DFT results

Crystal	System	Theory	Remark	Result
α-cristobalite SiO2(101) with 4.9 single silanols per nm²	band of the O-H stretch of weakly hydrogen-bonded OH bonded to Si (the lower in wavenumber of 2 such; one mode per cell) at the reacting site before the step O-H* + HfCp(NMe2)3 → O-Hf(NMe2)3* + CpH, 1.6 nm² cell	DFT-PBEsol	-	mean length of the bonds involved in the stretch 0.984 angstrom
otherwise H-saturated Si(111) surface	band of the B-H stretch of BH3 bonded to Si (the lower in wavenumber of 2 such; one mode per cell) at the reacting site after the step B2H6(g) → BH3* + BH3(g) (at two neighbouring top atoms (bare Si and bare Si)), supercell cross-section 1.2 nm²	rev-vdW-DF2	the product may have lower forms	mean length of the bonds involved in the stretch 1.245 angstrom
bare Ru(0001)	band of the C-C stretch of CH3 bonded to C (the lower in wavenumber of 2 such; one mode per cell) at the reacting site after the step AlMe2(OiPr) → AlMe(OiPr)* + Me*, 1.0 nm² cell	rev-vdW-DF2	the product may have lower forms	mean length of the bonds involved in the stretch 1.521 angstrom
hydroxylated m-HfO₂(1̄11) surface (OH coverage: 2.3 nm⁻² terminal, 2.3 nm⁻² bridging)	band of the symmetric S-O stretch of O bonded to Hf and S (mixed with the skeletal bend at S bonded to C and three O; one mode per cell) at the reacting site after the step OH* + MeSO3H → O3SMe* + H2O, supercell cross-section 1.3 nm²	r2SCAN+rVV10	the product may have lower forms	mean length of the bonds involved in the stretch 1.490 angstrom; bond-parallel Cartesian force constant k_∥ between the two bonded atoms 35.5 eV/Å²; participation of the named motion in the band 54 %